| Crystal | Case | Method | Remark | Result |
|---|---|---|---|---|
| orthorhombic (Pca2_1) Hf$_{0.5}$Zr$_{0.5}$O$_2$(001) ferroelectric capacitor with Rh(110) electrodes at zero bias | 8 cation planes thick, ordered alloy, fcc Rh strained to fit the film, abrupt single-domain model, polarization counted from cubic fluorite, polarized from bottom to top, with one O moved from the film's outermost layer into the electrode at the bottom interface, one per 79 Å², neutral cell, planes counted from the interface that the polarization points away from | r2SCAN+rVV10 | not checked against measurements; the moved atom left the layer that it was put in | avg. cation Bader charge, cation plane no. 1 2.56 e; avg. cation Bader charge, cation plane no. 2 2.67 e; avg. cation Bader charge, cation plane no. 3 2.67 e; avg. cation Bader charge, cation plane no. 4 2.67 e; avg. cation Bader charge, cation plane no. 5 2.67 e; avg. cation Bader charge, cation plane no. 6 2.67 e |
| a shorted capacitor of wurtzite Al0.67Sc0.33N (0001) between Ta-ended TaN(111) electrodes | 8 cation planes thick, ordered alloy with zigzag chains of the rarer cation, rock-salt TaN strained to fit the film, abrupt single-domain model, planes counted from the interface that the polarization points away from | r2SCAN+rVV10 | not checked against measurements; the electrode is strained by up to 5.4% | avg. cation Bader charge, cation plane no. 1 2.19 e; avg. cation Bader charge, cation plane no. 2 2.23 e; avg. cation Bader charge, cation plane no. 3 2.23 e; avg. cation Bader charge, cation plane no. 4 2.23 e; avg. cation Bader charge, cation plane no. 5 2.23 e; avg. cation Bader charge, cation plane no. 6 2.23 e |
| a shorted capacitor of polar (Pca21) Hf0.5Zr0.5O2 (001) between Mo(110) electrodes | 8 cation planes thick, ordered alloy, bcc Mo strained to fit the film, abrupt single-domain model, polarization counted from cubic fluorite, with 1/2 H added for each outermost cation at its top interface, polarized toward the top interface, planes counted from the interface that the polarization points away from | r2SCAN+rVV10 | not checked against measurements | avg. cation Bader charge, cation plane no. 1 2.45 e; avg. cation Bader charge, cation plane no. 2 2.67 e; avg. cation Bader charge, cation plane no. 3 2.67 e; avg. cation Bader charge, cation plane no. 4 2.67 e; avg. cation Bader charge, cation plane no. 5 2.67 e; avg. cation Bader charge, cation plane no. 6 2.67 e |
| shorted KNbO$_3$ FeCAP (P4mm phase, (001) orientation) with RuO$_2$-terminated SrRuO$_3$(001) on both sides | 17 cation planes thick, ending in KO, cubic perovskite SrRuO3 strained to fit the film, abrupt single-domain model, planes counted from the interface that the polarization points away from | r2SCAN+rVV10 | not checked against measurements | avg. cation Bader charge, cation plane no. 1 0.84 e; avg. cation Bader charge, cation plane no. 2 2.85 e; avg. cation Bader charge, cation plane no. 3 0.83 e; avg. cation Bader charge, cation plane no. 4 2.86 e; avg. cation Bader charge, cation plane no. 5 0.83 e; avg. cation Bader charge, cation plane no. 6 2.86 e |
| polar tetragonal (P4mm) BaTiO$_3$(001) slab between the (001) faces of two short-circuited rhodium electrodes | 17 cation planes thick, ending in BaO, fcc Rh strained to fit the film, abrupt single-domain model, planes counted from the interface that the polarization points away from | r2SCAN+rVV10 | not checked against measurements | avg. cation Bader charge, cation plane no. 1 1.47 e; avg. cation Bader charge, cation plane no. 2 2.26 e; avg. cation Bader charge, cation plane no. 3 1.56 e; avg. cation Bader charge, cation plane no. 4 2.28 e; avg. cation Bader charge, cation plane no. 5 1.56 e; avg. cation Bader charge, cation plane no. 6 2.28 e |
| ferroelectric orthorhombic (Pca2_1) Hf$_{0.5}$Zr$_{0.5}$O$_2$(111) sandwiched between short-circuited Pt(111) electrodes | 4 cation planes thick, ordered alloy, fcc Pt strained to fit the film, abrupt single-domain model, polarization counted from cubic fluorite, planes counted from the interface that the polarization points away from | r2SCAN+rVV10 | not checked against measurements; an electrode reconstructed | avg. cation Bader charge, cation plane no. 1 2.63 e; avg. cation Bader charge, cation plane no. 2 2.67 e; avg. cation Bader charge, cation plane no. 3 2.67 e; avg. cation Bader charge, cation plane no. 4 2.58 e |
| orthorhombic (Pca2_1) Hf$_{0.5}$Zr$_{0.5}$O$_2$(111) ferroelectric capacitor with Ru(0001) electrodes at zero bias | 6 cation planes thick, ordered alloy, hcp Ru strained to fit the film, abrupt single-domain model, polarization counted from cubic fluorite, with Nb in place of all the outermost cations and 1/2 O added for each outermost cation at its top interface, polarized away from the top interface, planes counted from the interface that the polarization points away from | r2SCAN+rVV10 | not checked against measurements | avg. cation Bader charge, cation plane no. 1 2.75 e; avg. cation Bader charge, cation plane no. 2 2.67 e; avg. cation Bader charge, cation plane no. 3 2.67 e; avg. cation Bader charge, cation plane no. 4 2.67 e; avg. cation Bader charge, cation plane no. 5 2.67 e; avg. cation Bader charge, cation plane no. 6 2.51 e |
| shorted ferroelectric capacitor with P4mm BaTiO$_3$(001) meeting the terminal Ru plane of RuAl(001) at both interfaces | 17 cation planes thick, ending in TiO2, CsCl-type RuAl strained to fit the film, abrupt single-domain model, planes counted from the interface that the polarization points away from | r2SCAN+rVV10 | not checked against measurements; the electrode is strained by up to 5.9% | avg. cation Bader charge, cation plane no. 1 2.12 e; avg. cation Bader charge, cation plane no. 2 1.57 e; avg. cation Bader charge, cation plane no. 3 2.30 e; avg. cation Bader charge, cation plane no. 4 1.56 e; avg. cation Bader charge, cation plane no. 5 2.30 e; avg. cation Bader charge, cation plane no. 6 1.56 e |
| wurtzite Al$_{0.67}$Sc$_{0.33}$N(0001) capacitor with short-circuited Al(111) electrodes | 8 cation planes thick, ordered alloy with zigzag chains of the rarer cation, fcc Al strained to fit the film, abrupt single-domain model, with 2/3 N added for each outermost cation at its top interface, polarized toward the top interface, planes counted from the interface that the polarization points away from | r2SCAN+rVV10 | not checked against measurements; an electrode reconstructed | avg. cation Bader charge, cation plane no. 1 2.22 e; avg. cation Bader charge, cation plane no. 2 2.23 e; avg. cation Bader charge, cation plane no. 3 2.22 e; avg. cation Bader charge, cation plane no. 4 2.23 e; avg. cation Bader charge, cation plane no. 5 2.23 e; avg. cation Bader charge, cation plane no. 6 2.23 e |
| hexagonal wurtzite AlN(0001) slab between the Nb-terminated (111) surfaces of two NbN electrodes shorted together | 8 cation planes thick, rock-salt NbN strained to fit the film, abrupt single-domain model, planes counted from the interface that the polarization points away from | r2SCAN+rVV10 | not checked against measurements; an electrode reconstructed | avg. cation Bader charge, cation plane no. 1 2.40 e; avg. cation Bader charge, cation plane no. 2 2.40 e; avg. cation Bader charge, cation plane no. 3 2.40 e; avg. cation Bader charge, cation plane no. 4 2.40 e; avg. cation Bader charge, cation plane no. 5 2.40 e; avg. cation Bader charge, cation plane no. 6 2.40 e |
| polar tetragonal (P4mm) PbTiO$_3$(001) slab between the (001) faces of two short-circuited platinum electrodes | 17 cation planes thick, ending in TiO2, fcc Pt strained to fit the film, abrupt single-domain model, with Nb in place of all the outermost cations at its top interface, polarized toward the top interface, planes counted from the interface that the polarization points away from | r2SCAN+rVV10 | not checked against measurements | avg. cation Bader charge, cation plane no. 1 2.23 e; avg. cation Bader charge, cation plane no. 2 1.43 e; avg. cation Bader charge, cation plane no. 3 2.29 e; avg. cation Bader charge, cation plane no. 4 1.43 e; avg. cation Bader charge, cation plane no. 5 2.29 e; avg. cation Bader charge, cation plane no. 6 1.43 e |
| shorted ferroelectric capacitor with P4mm PbTiO$_3$(001) meeting the terminal Ir plane of IrAl(001) at both interfaces | 16 cation planes thick, ending in TiO2 below and PbO above, CsCl-type IrAl strained to fit the film, abrupt single-domain model, polarized away from the top interface, planes counted from the interface that the polarization points away from | r2SCAN+rVV10 | not checked against measurements; the electrode is strained by up to 8.3% | avg. cation Bader charge, cation plane no. 1 1.38 e; avg. cation Bader charge, cation plane no. 2 2.28 e; avg. cation Bader charge, cation plane no. 3 1.43 e; avg. cation Bader charge, cation plane no. 4 2.30 e; avg. cation Bader charge, cation plane no. 5 1.43 e; avg. cation Bader charge, cation plane no. 6 2.30 e |
| polar tetragonal (P4mm) BaTiO$_3$(001) slab between the (001) faces of two short-circuited palladium electrodes | 17 cation planes thick, ending in BaO, fcc Pd strained to fit the film, abrupt single-domain model, planes counted from the interface that the polarization points away from | r2SCAN+rVV10 | not checked against measurements | avg. cation Bader charge, cation plane no. 1 1.49 e; avg. cation Bader charge, cation plane no. 2 2.28 e; avg. cation Bader charge, cation plane no. 3 1.56 e; avg. cation Bader charge, cation plane no. 4 2.29 e; avg. cation Bader charge, cation plane no. 5 1.56 e; avg. cation Bader charge, cation plane no. 6 2.29 e |
| NiAl(110)/wz-AlN(0001)/NiAl(110) stack in short circuit | 8 cation planes thick, CsCl-type NiAl strained to fit the film, abrupt single-domain model, planes counted from the interface that the polarization points away from | r2SCAN+rVV10 | not checked against measurements; the electrode is strained by up to 6.0% | avg. cation Bader charge, cation plane no. 1 2.39 e; avg. cation Bader charge, cation plane no. 2 2.40 e; avg. cation Bader charge, cation plane no. 3 2.40 e; avg. cation Bader charge, cation plane no. 4 2.40 e; avg. cation Bader charge, cation plane no. 5 2.40 e; avg. cation Bader charge, cation plane no. 6 2.40 e |
| orthorhombic (Pca2_1) ZrO$_2$(001) ferroelectric capacitor with W(110) electrodes at zero bias | 6 cation planes thick, bcc W strained to fit the film, abrupt single-domain model, polarization counted from cubic fluorite, planes counted from the interface that the polarization points away from | r2SCAN+rVV10 | not checked against measurements | avg. cation Bader charge, cation plane no. 1 2.46 e; avg. cation Bader charge, cation plane no. 2 2.68 e; avg. cation Bader charge, cation plane no. 3 2.68 e; avg. cation Bader charge, cation plane no. 4 2.68 e; avg. cation Bader charge, cation plane no. 5 2.67 e; avg. cation Bader charge, cation plane no. 6 2.28 e |
| a shorted capacitor of tetragonal (P4mm) PbZr0.5Ti0.5O3 (001) between Ag(001) electrodes | 17 cation planes thick, ending in PbO, ordered alloy, fcc Ag strained to fit the film, single domain, planes counted from the interface that the polarization points away from | r2SCAN+rVV10 | not checked against measurements; an interface reacted | avg. cation Bader charge, cation plane no. 1 1.30 e; avg. cation Bader charge, cation plane no. 2 2.44 e; avg. cation Bader charge, cation plane no. 3 1.40 e; avg. cation Bader charge, cation plane no. 4 2.46 e; avg. cation Bader charge, cation plane no. 5 1.40 e; avg. cation Bader charge, cation plane no. 6 2.46 e |